When ZrSnF6 (space group P2/c) (element: Sn) is calculated with r2SCAN, calibrated, the ¹¹⁹Sn isomer shift is 4.11 mm/s.